formula; case; theory; remark; C_Q (e²qQ/h) of ¹⁷O [MHz]
amorphous InGaZnO4 (cooled at 270 K/ps); O atom (bonded to 3 In and 1 Zn at 1.89 to 2.32 Å), defect-free, quenched sample 4; HSE06 on r²SCAN geometries; "such values missed their lab check; a learned potential made the glass"; 2.69